DFT results

* LiBa3Os2O9 (P63/mmc): r2SCAN meta-GGA shear modulus 37 GPa, Young's modulus 99 GPa
* La2InTe (Cmcm): r2SCAN meta-GGA free path beyond which half of the heat is carried at 300 K by the Boltzmann equation in r2SCAN 29.2 nm, share of the heat-carrying phonons' scattering that is by four-phonon collisions at 300 K by the Boltzmann equation in r2SCAN 14.7 %